crystal, system, functional, remark, BE(Mo 3d5/2) relative to the Fermi edge with single-line experimental calibration [eV], binding energy offset of the molybdenum 3d5/2 photoemission peak from the substrate's own peak [eV]
adsorbate-free Mo (110) facet, "surface Mo atom (bonded to 10 Mo, and to N and Ta of the adsorbate; 0.2 Å above the adsorbate-free surface's top heavy atom) beside the adsorbed product of the step Ta(NMe2)5 → Ta(NMe2)4* + NMe2*, coverage 0.89 per nm²", RPBE ΔSCF on r2SCAN+rVV10 geometries, "its lab check passed, but had no case like this; the product may have lower forms", 227.74, -0.16